r²SCAN on r²SCAN+rVV10 geometries run on amorphous Al2O3 with 7.2 F per nm², surface F atom (bonded to Al, and to In of the adsorbate; 0.1 Å below the adsorbate-free surface's top heavy atom; one of 2 alike) beside reacted InMe3 (split into C2H6In (on F) and CH3 (on Al)), coverage 0.90 per nm² (remark: one small patch, and a learned potential made the glass; the surface is metastable, as it has a lower form; other products may be lower) finished: Bader charge of F (ground state) = -0.84 e, Bader charge of F (with the core hole, counting its charge) = -0.03 e, range of the initial-state F 1s shifts over the like atoms (highest less lowest) = 0.26 eV
r²SCAN on r²SCAN+rVV10 geometries run on bare (-111) surface of monoclinic HfO2, F atom (bonded to S, and to Hf of the surface) of intact adsorbed SF6, adsorbed at an areal density of 0.76/nm² (remark: less sure, as electrons probably drifted into a level that the hole pulls down) finished: Bader charge of F (with the core hole, counting its charge) = 0.02 e, adsorbate's gain of Bader electrons with the core hole (which overstates the charge transfer) = 0.15
r²SCAN on r²SCAN+rVV10 geometries run on O-covered Mo(110) (0.50 ML, threefold sites, 2×1), F atom (in F5W; bonded to W; one of 3 alike) of the adsorbed product of the step WF6 → WF5* + F*, adsorbed at an areal density of 0.89/nm² (remark: the product may have lower forms) finished: Bader charge of F (ground state) = -0.57 e, Bader charge of F (with the core hole, counting its charge) = 0.04 e, adsorbate's gain of Bader electrons with the core hole (which overstates the charge transfer) = 0.79, range of the initial-state F 1s shifts over the like atoms (highest less lowest) = 0.31 eV
r²SCAN on r²SCAN+rVV10 geometries run on dehydrated amorphous SiO2 with strained, exposed Si sites and 1.4 free OH/nm², F atom (bonded to Si of the surface; one of 2 alike) of reacted ClF3 (split into ClFO (with O from the slab, with no bond to the surface) and 2 × F (on Si)), adsorbed at an areal density of 0.69/nm² (remark: one small patch, and a learned potential made the glass; the surface is metastable, as it has a lower form; other products may be lower) finished: Bader charge of F (ground state) = -0.84 e, Bader charge of F (with the core hole, counting its charge) = 0.00 e, adsorbate's gain of Bader electrons with the core hole (which overstates the charge transfer) = 0.13, range of the initial-state F 1s shifts over the like atoms (highest less lowest) = 0.06 eV
r²SCAN on r²SCAN+rVV10 geometries run on F–Si(100)(2×1) with one Si–F bond per dimer atom, surface F atom (bonded to B of the adsorbate; 0.5 Å above the adsorbate-free surface's top heavy atom) beside reacted BCl3 (split into BCl2F (with F from the slab, with no bond to the surface) and Cl (on Si)), adsorbed at an areal density of 0.85/nm² (remark: other products may be lower) finished: Bader charge of F (ground state) = -0.83 e, Bader charge of F (with the core hole, counting its charge) = -0.03 e